Simulation summary

Li2NaSi [I4/mmm] was studied in DFT (PBE), where its N(E) within ~0.4 eV of EF equals 0.454 states/eV per atom.
Pb2Sn2TeSSe2 [P4/mmm] (2 + 2 superlattice) was studied in PET-OMat-S (machine-learned potential), where its formation energy per atom equals -0.43 eV atom⁻¹.
FePdPt2 [P4/mmm] was studied in DFT (PBEsol), where its mass density equals 16.05 g cm⁻³, its average nearest-neighbour interatomic distance equals 2.722 angstrom, its length of lattice vector a equals 3.856 angstrom, its length of lattice vector c equals 3.843 angstrom and its mean separation ⟨d⟩ between platinum and its 12 closest neighbors equals 2.724 angstrom.
Within DFT (r2SCAN), ordered PdGe0.5Si0.5 [Pmn2_1] (remark: doubtful: it includes the strain energy of another functional's geometry) is found to have a formation energy per atom of -0.46 eV atom⁻¹.